DFT results

compound  case  functional  remark  diagonal component of the surface stress tensor along the 4.95 Å cell edge (tension positive) [N/m]  diagonal component of the surface stress tensor perpendicular to the 4.95 Å lattice vector (tension taken as positive) [N/m]  absolute in-plane shear surface stress parallel to the 4.95 Å cell edge [N/m]
free-standing (011) slab of nonpolar orthorhombic (Pbcn) Hf0.5Zr0.5O2 with 3 cation layers  indexing cell: 4.9 × 5.7 × 5.2 Å, cation order: alternating Hf/Zr planes, adsorbates: none  r2SCAN+rVV10  not checked against measurements; it may have no barrier to the lower form; only metastable  0.19  -0.07  0.22